DFT results

Compound; Space group; System; Functional; Result; expt.
Li3ZnSi2; R3m, No. 160; -; DFT-r2SCAN; cell volume per atom 16.4 Å³/atom; -
β-HfNI; -; -; DFT-r2SCAN; CBM effective mass 0.93 m0; -
SrCaTi2O6; Pmc2_1, No. 26; -; DFT-r2SCAN; magnetization M 0.00 μB per atom; -
K2PdP2; Cmcm; -; DFT-HSE06; theoretical band gap 0.00 eV; -
BaNbVO6; Pc, No. 7; -; DFT-r2SCAN; cell volume per atom 13.5 Å³/atom; -
BaO; P4/nmm, No. 129; -; DFT-HSE06; theoretical band gap 4.54 eV; BaO (phase not stated): band gap 3.98 eV (2 K, direct, at X)
Zn3In2S6; P2/m; -; r²SCAN, of the electrons alone, at long wavelengths; "refractive index 2.364; n_max − n_min 0.155"; -
NaBaBiCl6; P312, No. 149; -; DFT-HSE06; theoretical direct band gap 4.98 eV; -
RbAu(SeO4)2; C2/m; -; DD-r²SCANH with spin-orbit coupling; bandgap difference (lowest direct − fundamental, DD-r2SCANH) 0.00 eV; -
BiSb; Fm-3m, No. 225; -; DFT-PBEsol; enthalpy of formation 0.02 eV atom⁻¹; -
Li3VS4; P-43m, No. 215; -; r²SCAN+rVV10; "density ρ 1.64 g/cm³; energy relative to competing phases 33 meV/atom; energy of cohesion 3.99 eV atom⁻¹"; -
Sr3Sc2O5I2; Cmcm, No. 63; -; DFT-r2SCAN; theoretical direct band gap 4.42 eV; -
Te3Cl2; P2_1/c, No. 14; -; G0W0 with spin-orbit coupling; theoretical band gap 2.01 eV; band gap 1.35 eV (single crystal, electrical conductivity vs temperature)
Cs2AgInP2; Ibam, No. 72; -; r²SCAN+rVV10; cell volume per atom 30.8 Å³/atom; -
NbMo2Al; P4_2/mmc, No. 131; -; r²SCAN, for the best-conducting or the mean polarisation; energy of the first plasmon for the polarisation of highest conductivity or averaged over polarisations 21.13 eV; -
Ca; P6_3/mmc, No. 194; -; DFT-r2SCAN; electrical resistivity at 300 K 9.6 uOhm cm; Ca (fcc, Fm-3m): resistivity 3.43 μΩ cm
TcBe2; Fd-3m; -; DFT-r2SCAN; "density ρ 6.65 g/cm³; energy relative to competing phases 9 meV/atom; energy of cohesion 5.03 eV atom⁻¹; density of states at the Fermi energy 0.41 per eV per atom"; -
Li2NiGa; F-43m, No. 216; -; DFT-r2SCAN; "r2SCAN electron-phonon resistivity at room temperature in the lowest-resistivity direction 8.28 uOhm cm; r2SCAN electrical resistivity anisotropy ratio (max/min) 1; phonon contribution to the electrical resistivity at 77 K (Ziman formula) 1.20 uOhm cm; r2SCAN relative temperature coefficient of the electron-phonon resistivity, d(ln ρ)/dT, at room temperature 0.38 % per K; Drude mean free time of electrons at room temperature from the r2SCAN functional 12.3 fs; intraband plasma energy at the r2SCAN level 6.93 eV"; -
Ca2MgAl3; P6_3/mmc, No. 194; -; DFT-r2SCAN; cell volume per atom 22.6 Å³/atom; -
HTeO2F; P2_12_12_1, No. 19; -; r²SCAN+D4; cell volume per atom 12.9 Å³/atom; -
Dy4TiS6; C2/m; -; DFT-r2SCAN; bulk elastic modulus 76 GPa; -
SrCu2Ga; R-3m, No. 166; wavelength: 555, thickness: 10; DFT-PBEsol; difference in reflectivity between polarization directions at a wavelength of 555 nm 31 points; -
ReAlSi; Cm, No. 8; -; r²SCAN+rVV10; CBM effective mass 0.51 m0; -
PdAsP; C2, No. 5; -; r²SCAN+rVV10; enthalpy of formation -0.40 eV atom⁻¹; -
Ca2LaHF6; I4/mmm; -; DFT-r2SCAN; enthalpy of formation -3.79 eV atom⁻¹; -
ZrSnF6; R-3, No. 148; -; DFT-HSE06; "theoretical direct band gap 5.62 eV; theoretical band gap including spin-orbit coupling 5.51 eV"; -
CsTiOF3; P-62m, No. 189; -; r²SCAN+rVV10; enthalpy of formation -3.47 eV atom⁻¹; -
LiBF4; Cmcm, No. 63; -; r²SCAN, harmonic; "minimum optical phonon frequency at q = 0 (r2SCAN, imaginary given as negative) 107 cm^-1; frequency of the top phonon branch at Γ at the r2SCAN level, ignoring LO-TO splitting 1170 cm^-1; lowest r2SCAN vibrational frequency among modes that double the unit cell (negative for an imaginary mode) 74 cm^-1; most negative vibrational frequency with the r2SCAN meta-GGA (0 if all frequencies are real) 0 cm^-1; highest frequency in the r²SCAN phonon dispersion 1210 cm^-1; mean phonon wavenumber at the r²SCAN level 446 cm^-1"; -
Heusler YAu2In; -; -; linear response in r²SCAN; e-ph coupling parameter λ from the r²SCAN meta-GGA 0.70; -
AlPaTiO6; P312, No. 149; -; DFT-r2SCAN; "ε∞ 5.12; lowest Γ-point optical vibrational wavenumber 155 cm^-1; highest optical phonon frequency for q → 0 including the nonanalytic term 788 cm^-1; mean polar phonon frequency 221 cm^-1"; -
Zr3CS2; R-3m; -; DFT-PBEsol; enthalpy of formation -1.58 eV atom⁻¹; -
NaBi5Te8; C2/m, No. 12; temperature: 300; Boltzmann equation in PET-MAD, on a structure that the potential relaxed and DFT didn't; "MLIP-BTE fraction of phonon thermal conductivity arising from intermode tunneling at room temperature 25 %; four-phonon scattering rate normalized to the total rate for heat-carrying phonons at room temperature (BTE with MLP force constants) 11 %; phonon mean free path at 50% cumulative lattice thermal conductivity at room temperature (BTE, machine-learning potential) 11.7 nm"; -